First-principles data

When B_C near the interface of SiO$_2$ with the polar (0001) and (000-1) faces of 4H-SiC (3.8 Å into the 4H-SiC from interface 1, the Si face, (0001), of 4H-SiC against SiO2) is calculated with hybrid DFT (HSE06) (remark: one site in one model; shallow levels aren't counted), the q(E$_F$ = E$_{VBM}$), 4H-SiC is 1 e and the q at E$_F$ = E$_{CBM}$ (4H-SiC) is -1 e.